According to DFT-LDA, HfNb2Ta2 (C2/m) has a formation enthalpy of 0.0 eV/atom. At the DFT (PBEsol) level, Nb2MnRu (Fm-3m) shows a formation enthalpy of -0.1 eV/atom. According to HSE06 hybrid DFT, RhSc4Zr (P4/mmm) has a formation enthalpy of -0.4 eV/atom. At the optB86b-vdW level, As2Ga3In3Sb4 (P3m1) shows a formation enthalpy of -0.1 eV/atom. At the WC level, Cu4PdSr (F-43m) shows a formation enthalpy of -0.1 eV/atom. According to optB88-vdW, BaO5SiSr2 (Fmmm) (remark: doubtful: it includes the strain energy of another functional's geometry) has a formation enthalpy of -3.2 eV/atom. According to PET-MAD-S 1.6 (machine-learned potential), PbFI (P4/nmm) (remark: doubtful: it relaxed to a cell whose proportions differ from the given one's by over 8%) has a formation enthalpy of -1.8 eV/atom. At the optPBE-vdW level, NiRuZnZr (Pmmm) shows a formation enthalpy of -0.4 eV/atom. At the BEEF-vdW level, ClCoF (P21/m) shows a formation enthalpy of -1.3 eV/atom. At the HSE06 hybrid DFT level, La3YAl8 (P3m1) (remark: doubtful: it includes the strain energy of another functional's geometry) shows a formation enthalpy of -0.6 eV/atom. According to WC, La4YSi2O12 (Cm) (remark: doubtful: it includes the strain energy of another functional's geometry) has a formation enthalpy of -3.2 eV/atom. At the r2SCAN meta-GGA level, Co3Nb2NiSi4 (C222) shows a formation enthalpy of -0.5 eV/atom. At the r2SCAN meta-GGA level, AlGaInSb4Y (Pm) shows a formation enthalpy of -0.3 eV/atom. At the PET-OMat-S (machine-learned potential) level, HfNb3Si4TaTi (Pm) shows a formation enthalpy of -0.7 eV/atom. According to HSE06 hybrid DFT, MoCoSi (P-62m) (remark: doubtful: it includes the strain energy of another functional's geometry) has a formation enthalpy of -0.2 eV/atom. According to HSE06 hybrid DFT, Nb5Pt (Cmmm) has a formation enthalpy of -0.3 eV/atom.